DFT results

Compound; Symmetry; Method; Remark; Result
TlCdInCl6; P312; TASK; doubtful; effective mass of electrons 1.71 m0
orthorhombic Ga5Sb3Se3; #25; r2SCAN; -; E_f -0.41 eV/atom